Compound & Symmetry & System & Method & Result \\
\hline
PtAl & Pm-3m, no. 221 & on the lattice of CoAl & DFT-PBEsol & nearest-neighbor distance averaged over all atoms 2.451 Å; ⟨d$_{NN}$⟩ (Pt site, 8-fold coordination) 2.451 Å \\
alpha-rhombohedral B & - & -2.4% biaxial strain in the (10-10) plane, other dimensions held & DFT-PBEsol & nearest-neighbor distance averaged over all atoms 1.694 Å; min. B–1NN distance 1.630 Å; largest B–ligand distance in the first coordination shell 1.973 Å \\
NaBiTe$_2$ & P3m1, no. 156 & on the lattice of CuBiTe2 & DFT-PBE & nearest-neighbor distance averaged over all atoms 2.737 Å; ⟨d$_{NN}$⟩ (Na site, 4-fold coordination) 2.722 Å \\
ScVZn$_2$ & P4/mmm, no. 123 & +1.2% shear strain between [100] and [001] & DFT-PBEsol & nearest-neighbor distance averaged over all atoms 2.680 Å; min. V–1NN distance 2.631 Å; largest V–ligand distance in the first coordination shell 2.649 Å \\